CCSD(T)//ωB97X-D3(BJ) predicts that the polar dissociation of an isolated HfCl2(NH2)2 molecule to HfCl2(NH2)⁺ and NH2⁻ by electron impact (remark: not checked against measurements) has a thermochemical reaction threshold ΔE(0 K) of 10.99 eV. r2SCAN-D4//ωB97X-D3(BJ) gives the gas-phase ion-pair formation e⁻ + SiFClBr → SiFCl⁺ + Br⁻ + e⁻ (remark: not checked against measurements) a thermochemical reaction threshold ΔE(0 K) of 8.90 eV. r2SCAN-D4//ωB97X-D3(BJ) predicts that the polar dissociation of an isolated NbO(OH)3 molecule to NbO(OH)2⁺ and OH⁻ by electron impact (remark: not checked against measurements) has a thermochemical reaction threshold ΔE(0 K) of 11.02 eV. ωB97M-V//ωB97X-D3(BJ) gives the gas-phase dissociative ionization e⁻ + InHEt2 → InHEt⁺ + C2H5 + 2 e⁻ (remark: not checked against measurements) a thermochemical reaction threshold ΔE(0 K) of 8.60 eV. B2GP-PLYP-D3(BJ)//ωB97X-D3(BJ) predicts that the gas-phase dissociative electron attachment e⁻ + AcOMe → CH3OC(O)CH2⁻ + H (parent molecule: methyl acetate) (remark: not checked against measurements) has a thermochemical reaction threshold ΔE(0 K) of 2.52 eV. r2SCAN-D4//ωB97X-D3(BJ) predicts that the gas-phase dissociative ionization e⁻ + Ru(EtCp)(CO) → Ru(CO)⁺ + EtCp + 2 e⁻ (remark: not checked against measurements) has a thermochemical reaction threshold ΔE(0 K) of 11.31 eV. B2GP-PLYP-D3(BJ)//ωB97X-D3(BJ) gives the gas-phase dissociative ionization e⁻ + SiMe2Br → SiMeBr + CH3⁺ + 2 e⁻ (remark: not checked against measurements) a thermochemical reaction threshold ΔE(0 K) of 12.17 eV. PBE0-D3(BJ)//ωB97X-D3(BJ) predicts that gas-phase negative ion formation via e⁻ + ZrF(OH)2 → Zr(OH)2⁻ + F (remark: not checked against measurements) has a thermochemical reaction threshold ΔE(0 K) of 6.37 eV.